First-principles data

PBE predicts that orthorhombic Rb2MnSe2 (space group #72) (under biaxial strain of +1.2% in the (100) plane) has a maximum distance from Mn to its first-shell neighbors of 2.581 angstrom and a lattice strain Δd/d0 of the (100) planes of -1.141 %.

PBEsol predicts that CdMnTe2 (space group Cm) (+3.6% uniaxial strain along [010]) has a maximum distance from Mn to its first-shell neighbors of 2.724 angstrom and a mean transverse normal strain of -1.371 %.

rev-vdW-DF2 gives orthorhombic MnOF (space group #62) a maximum distance from Mn to its first-shell neighbors of 2.104 angstrom.

PBE predicts that orthorhombic VMnB4 (space group #47) (under biaxial strain of +1.2% in the (100) plane) has a maximum distance from Mn to its first-shell neighbors of 2.306 angstrom and a lattice strain Δd/d0 of the (100) planes of -0.441 %.

PBEsol gives MnFe3 (space group Pmm2) (-0.8% biaxial strain in the (010) plane) a maximum distance from Mn to its first-shell neighbors of 2.434 angstrom and a lattice strain Δd/d0 of the (010) planes of 0.368 %.

LDA predicts that thortveitite-type Mn2P2O7 (under biaxial strain of +1% in the (100) plane) has a maximum distance from Mn to its first-shell neighbors of 2.265 angstrom and a lattice strain Δd/d0 of the (100) planes of -0.816 %.

PBEsol predicts that orthorhombic Mn4NiZn5 (space group #65) (under biaxial strain of +2% in the (001) plane) has a maximum distance from Mn to its first-shell neighbors of 3.103 angstrom and a lattice strain Δd/d0 of the (001) planes of -3.118 %.

PBE predicts that monoclinic CaMnTe2 (space group #12) (-1.5% [010] uniaxial strain) has a maximum distance from Mn to its first-shell neighbors of 2.979 angstrom and a mean transverse normal strain of 0.417 %.

PBEsol predicts that orthorhombic V3Mn3Sn2 (space group #38) (under biaxial strain of +0.8% in the (001) plane) has a maximum distance from Mn to its first-shell neighbors of 2.823 angstrom and a lattice strain Δd/d0 of the (001) planes of -0.764 %.

PBE predicts that zeta-Mn2N (space group #60) (-1.2% [001] uniaxial strain) has a maximum distance from Mn to its first-shell neighbors of 1.963 angstrom and a mean transverse normal strain of 0.323 %.

PBEsol predicts that monoclinic MnRuP2 (space group #11) (under biaxial strain of -1.5% in the (100) plane) has a maximum distance from Mn to its first-shell neighbors of 2.335 angstrom and a lattice strain Δd/d0 of the (100) planes of 1.179 %.

PBE predicts that orthorhombic ZrTaMn (space group #74) (under biaxial strain of -2% in the (010) plane) has a maximum distance from Mn to its first-shell neighbors of 3.251 angstrom and a lattice strain Δd/d0 of the (010) planes of 1.929 %.

PBEsol predicts that orthorhombic Mn2Fe3Ni7 (space group #69) (under biaxial strain of -0.5% in the (001) plane) has a maximum distance from Mn to its first-shell neighbors of 2.561 angstrom and a lattice strain Δd/d0 of the (001) planes of 0.373 %.

PBE predicts that orthorhombic MnFe2Co8Ni (space group #35) (under biaxial strain of -3.6% in the (001) plane) has a maximum distance from Mn to its first-shell neighbors of 2.578 angstrom and a lattice strain Δd/d0 of the (001) planes of 4.180 %.

PBE predicts that orthorhombic Mn2FeGe (space group #40) (-4.5% [001] uniaxial strain) has a maximum distance from Mn to its first-shell neighbors of 2.666 angstrom and a mean transverse normal strain of 1.222 %.

PBEsol gives monoclinic MnZnS2 (space group #8) (under biaxial strain of -0.75% in the (001) plane) a maximum distance from Mn to its first-shell neighbors of 2.363 angstrom and a lattice strain Δd/d0 of the (001) planes of 0.618 %.

PBEsol gives monoclinic MnCoSb4 (space group #10) (+2% [100] uniaxial strain) a maximum distance from Mn to its first-shell neighbors of 2.612 angstrom and a mean transverse normal strain of -0.820 %.